Calculated properties

GaHgAsTe (10-10) (space group P3m1) by r2SCAN -> surface energy σ 0.21 J/m^2
CdMg3Te4 (210) (space group P-43m) by r²SCAN+rVV10 -> surface energy σ 0.53 J/m^2